Simulation summary

1. LiAlSiGeO6 (P2): SevenNet-0 (machine-learned potential) E_f -2.48 eV atom⁻¹
2. CuNi3Sn2Sb (010) (Cm), 8.0 Å film: r2SCAN surface energy per unit area 1.33 J m⁻²
3. Cu4BeZnGe2Se6Te2 (Pm): r2SCAN E_f -0.36 eV atom⁻¹
4. RuTlOCl4 (C2/m), atomically thin sheet, 1 layer: r2SCAN+rVV10 calculated E_g 0.00 eV
5. ScZrPd4Ga2 (P-6m2), neutral vacant zirconium site, 32-atom cell, from the pure elements: PET-MAD-S 1.6 (machine-learned potential) defect formation energy 3.57 eV
6. CaAuAl2 (001) (Cmcm), 10.5 Å film: HSEsol work function φ 4.18 eV
7. Ni3CuSn3 (010) (Cm), 10.1 Å film: r2SCAN+rVV10 surface energy per unit area 1.38 J m⁻²
8. SrRuRhP2 (I-4m2), (100) surface, 7.9 Å film: vdW-DF3-opt2 work function φ 4.43 eV